{"compound": "Li₃PoO₃(OH)", "space_group": "P2₁/m", "method": "r2SCAN+rVV10", "exfoliation energy [meV/Å²]": 36.0, "exfoliation energy [meV/atom]": 70, "exfoliation energy without relaxing the layer [meV/Å²]": 45.5}
{"compound": "Zr3SeCl7", "space_group": "P3m1", "method": "r2SCAN+rVV10", "exfoliation energy [meV/Å²]": 12.2, "exfoliation energy [meV/atom]": 50, "exfoliation energy from a better stacking [meV/Å²]": 12.5, "layer step in vacuum level [eV]": 0.42}
{"compound": "Ba2Pt", "space_group": "P-3m1", "method": "r2SCAN+rVV10", "exfoliation energy [meV/Å²]": 32.5, "exfoliation energy [meV/atom]": 193, "layer states at Fermi level [per eV per atom]": 0.88, "layer work function [eV]": 2.56, "layer net moment [μB per formula unit]": 0.21}
{"compound": "Sr₆PdN", "space_group": "C2/m", "method": "r2SCAN+rVV10", "exfoliation energy [meV/Å²]": 49.7, "exfoliation energy [meV/atom]": 302, "layer states at Fermi level [per eV per atom]": 0.56, "layer work function [eV]": 2.77, "layer net moment [μB per formula unit]": 0.59}
{"compound": "Sr₂IrSi", "space_group": "R3m", "method": "r2SCAN+rVV10", "exfoliation energy [meV/Å²]": 52.1, "exfoliation energy [meV/atom]": 194, "layer states at Fermi level [per eV per atom]": 0.83, "layer work function [eV]": 3.15, "layer net moment [μB per formula unit]": 0.50}
{"compound": "Ba₄PN", "space_group": "P2/m", "method": "r2SCAN+rVV10", "exfoliation energy [meV/Å²]": 41.8, "exfoliation energy [meV/atom]": 225, "layer states at Fermi level [per eV per atom]": 1.19, "layer work function [eV]": 3.07, "layer thickness between outermost nuclei [Å]": 3.26}
{"compound": "GeSb₃", "space_group": "R-3m", "method": "r2SCAN+rVV10", "exfoliation energy [meV/Å²]": 44.5, "exfoliation energy [meV/atom]": 329, "exfoliation energy from a better stacking [meV/Å²]": 45.5, "layer states at Fermi level [per eV per atom]": 0.54, "layer work function [eV]": 4.58}
{"compound": "Pr₂BC", "space_group": "C2/m", "method": "r2SCAN+rVV10", "remark": "4f levels left out", "exfoliation energy [meV/Å²]": 78.2, "exfoliation energy [meV/atom]": 261, "layer states at Fermi level [per eV per atom]": 0.57, "layer work function [eV]": 3.19, "layer net moment without 4f moments [μB per formula unit]": 0.83}
{"compound": "TaNiTe₂", "space_group": "P2₁/c", "method": "r2SCAN+rVV10", "exfoliation energy [meV/Å²]": 24.1, "exfoliation energy [meV/atom]": 74, "layer states at Fermi level [per eV per atom]": 0.53, "layer work function [eV]": 4.41, "layer thickness between outermost nuclei [Å]": 4.63}
{"compound": "RbPaF₆", "space_group": "Cmme", "method": "r2SCAN+rVV10", "exfoliation energy [meV/Å²]": 5.6, "exfoliation energy [meV/atom]": 19, "exfoliation energy from a better stacking [meV/Å²]": 15.0}
{"compound": "Ta₁₀SeS₃", "space_group": "P4mm", "method": "r2SCAN+rVV10", "exfoliation energy [meV/Å²]": 40.8, "exfoliation energy [meV/atom]": 32, "layer states at Fermi level [per eV per atom]": 0.55, "layer step in vacuum level [eV]": 0.14, "layer thickness between outermost nuclei [Å]": 19.69}
{"compound": "CoAlCl₆", "space_group": "C2", "method": "r2SCAN+U+rVV10", "exfoliation energy [meV/Å²]": 13.2, "exfoliation energy [meV/atom]": 49, "layer ionisation energy [eV]": 7.98, "layer electron affinity [eV]": 5.41}
{"compound": "InIBr₄", "space_group": "C2/c", "method": "r2SCAN+rVV10", "exfoliation energy [meV/Å²]": 7.3, "exfoliation energy [meV/atom]": 33, "exfoliation energy from a better stacking [meV/Å²]": 12.1}
{"compound": "MnTiTe₄", "space_group": "P2/m", "method": "r2SCAN+rVV10", "exfoliation energy [meV/Å²]": 20.5, "exfoliation energy [meV/atom]": 85, "exfoliation energy from a better stacking [meV/Å²]": 21.8, "layer states at Fermi level [per eV per atom]": 0.43, "layer work function [eV]": 5.04}
{"compound": "AsP", "space_group": "R3m", "method": "r2SCAN+rVV10", "exfoliation energy [meV/Å²]": 13.9, "exfoliation energy [meV/atom]": 79, "exfoliation energy without relaxing the layer [meV/Å²]": 30.4, "layer step in vacuum level [eV]": 0.47}
{"compound": "C₂₂H₁₈CuN₂O₁₈Yb₂", "space_group": "P-1", "method": "r2SCAN+rVV10", "exfoliation energy [meV/Å²]": 18.1, "exfoliation energy [meV/atom]": 25, "layer ionisation energy [eV]": 5.42}
{"compound": "UP₂O₆F₂", "space_group": "P-3m1", "method": "r2SCAN+rVV10", "exfoliation energy [meV/Å²]": 18.9, "exfoliation energy [meV/atom]": 50, "layer ionisation energy [eV]": 5.57, "layer electron affinity [eV]": 4.42}
{"compound": "HfGeS4", "space_group": "Cmc21", "method": "r2SCAN+rVV10", "exfoliation energy [meV/Å²]": 20.6, "exfoliation energy [meV/atom]": 62, "layer ionisation energy [eV]": 5.64}
{"compound": "Ni₅SbSe₂", "space_group": "I4/mmm", "method": "r2SCAN+rVV10", "exfoliation energy [meV/Å²]": 30.6, "exfoliation energy [meV/atom]": 52, "layer states at Fermi level [per eV per atom]": 0.63, "layer work function [eV]": 4.84, "layer thickness between outermost nuclei [Å]": 6.39}
{"compound": "FeRhSe₂", "space_group": "P-4m2", "method": "r2SCAN+rVV10", "exfoliation energy [meV/Å²]": 27.0, "exfoliation energy [meV/atom]": 95, "layer states at Fermi level [per eV per atom]": 0.27, "layer step in vacuum level [eV]": 0.22, "layer thickness between outermost nuclei [Å]": 3.17}
{"compound": "C8H4KNO2", "space_group": "P21/c", "method": "r2SCAN+rVV10", "exfoliation energy [meV/Å²]": 11.5, "exfoliation energy [meV/atom]": 10, "layer ionisation energy [eV]": 5.32, "layer electron affinity [eV]": 2.25}
{"compound": "As₂Se₂S", "space_group": "R3m", "method": "r2SCAN+rVV10", "exfoliation energy [meV/Å²]": 20.9, "exfoliation energy [meV/atom]": 50, "layer step in vacuum level [eV]": 0.51, "layer thickness between outermost nuclei [Å]": 6.35}
{"compound": "Ca₂CuZn", "space_group": "R3m", "method": "r2SCAN+rVV10", "exfoliation energy [meV/Å²]": 49.0, "exfoliation energy [meV/atom]": 188, "layer states at Fermi level [per eV per atom]": 0.78, "layer work function [eV]": 3.05, "layer thickness between outermost nuclei [Å]": 3.66}
{"compound": "TlOBr", "space_group": "Pmmn", "method": "r2SCAN+rVV10", "exfoliation energy [meV/Å²]": 14.4, "exfoliation energy [meV/atom]": 38, "layer ionisation energy [eV]": 7.46}